We ran DD-RSH-CAM on Ir_{Al} in ScAl7N8 (space group Cm) (an ordered alloy, on the 2a site with 4 N neighbours at a mean 1.91 Å) and found that its minimum Ir–N interatomic distance in charge state +3 is 1.85 angstrom, its displacement of Ir from the lattice site in charge state +3 is 0.28 angstrom, its minimum Ir–N interatomic distance in charge state +2 is 1.87 angstrom, its displacement of Ir from the lattice site in charge state +2 is 0.36 angstrom, its minimum Ir–N interatomic distance in charge state +1 is 1.96 angstrom and its displacement of Ir from the lattice site in charge state +1 is 0.36 angstrom.